Computed values

compound & space group & system & theory & remark & formation energy E_f [eV] \\
\hline
PtPdF5 & C2/c, no. 15 & neutral Cu interstitial, 28-atom cell, μ_i = μ_i(pure element) & HSE06 & doubtful: it includes the strain energy of another functional's geometry & -2.92 \\
ordered ZnS0.25Te0.75 & P1, no. 1 & neutral vacant Te site (site 1 of 3), 32-atom cell, μ_i = μ_i(pure element) & PBEsol & - & 2.80 \\
Y4Au3Al & Pmm2, no. 25 & neutral Au antisite on the Y site (next to 4 Al and 3 Au), 32-atom cell, μ_i = μ_i(pure element) & MS0 & doubtful: it includes the strain energy of another functional's geometry & 0.43 \\
La8Ge3AsTe4 & R-3m, no. 166 & neutral vacant Te site (site 1 of 2), 32-atom cell, μ_i = μ_i(pure element) & HSE06 & doubtful: it includes the strain energy of another functional's geometry & 4.53 \\
Au4Ag3Bi & Pmma, no. 51 & neutral Au antisite on the Ag site (site 3 of 3), 32-atom cell, μ_i = μ_i(pure element) & r²SCAN+SOC & doubtful: it includes the strain energy of another functional's geometry & -0.05 \\
In8PAs6Sb & Cm & neutral In-on-As antisite (site 3 of 6), 32-atom cell, from the pure elements & r²SCAN & doubtful & 2.01 \\
YNi4In & F-43m, no. 216 & neutral Y antisite on the In site, 24-atom cell, μ_i = μ_i(pure element) & r²SCAN & - & -0.08 \\
VTaC2 & P4mm, no. 99 & neutral vanadium antisite on the Ta site (site 2 of 3), 48-atom cell, μ_i = μ_i(pure element) & PBEsol & - & 0.27 \\